Calculated properties

atomic P overlayer on Al/Cu-terminated η2-CuAl(001) (b < c < a setting), 1.23 nm² cell
functional: rev-vdW-DF2
remark: not checked against measurements; the surface itself rearranges
mean formation energy per adsorbate (6.5 per nm², against PH3(g) and H2(g)): -0.87 eV

adlayer of TiCp on Si/Ti-terminated Ti5Si3(0001), 1.44 nm² cell
functional: RPBE//rev-vdW-DF2
remark: not checked against measurements; the program warned about an electronic state
mean formation energy per adsorbate (0.7 per nm², against Ti(s), CH4(g) and H2(g)): 4.40 eV
mean formation energy per adsorbate (1.4 per nm², against Ti(s), CH4(g) and H2(g)): 4.61 eV
mean formation energy per adsorbate (2.8 per nm², against Ti(s), CH4(g) and H2(g)): 4.80 eV

an adlayer of MeCp on Al-terminated D023-ZrAl3(110), 2.45 nm² cell
functional: rev-vdW-DF2
remark: not checked against measurements
mean formation energy per adsorbate (0.4 per nm², against CH4(g) and H2(g)): 5.30 eV
mean formation energy per adsorbate (0.8 per nm², against CH4(g) and H2(g)): 5.33 eV
mean formation energy per adsorbate (1.2 per nm², against CH4(g) and H2(g)): 5.32 eV
mean formation energy per adsorbate (1.6 per nm², against CH4(g) and H2(g)): 5.32 eV
mean formation energy per adsorbate (2.0 per nm², against CH4(g) and H2(g)): 5.34 eV
mean formation energy per adsorbate (2.4 per nm², against CH4(g) and H2(g)): 5.40 eV

adlayer of NiCp on Al-terminated Ni2Al3(10-11), 1.93 nm² cell
functional: RPBE//rev-vdW-DF2
remark: not checked against measurements; lies above a mixture of thinner and denser layers in rev-vdW-DF2
mean formation energy per adsorbate (4.1 per nm², against Ni(s), CH4(g) and H2(g)): 5.96 eV